O vacancy in the interface region of SiO2 on relaxed Si0.25Ge0.75(001), 0.1 Å into the Si0.25Ge0.75 from interface 1, total charge 0, reaction: Si-Si + HF → Si-F + H-Si; r²SCAN (remark: one path at one site in one model; an end point may not be fully relaxed; not checked against measurements); E_TS relative to neutral site + HF(g): 1.55 eV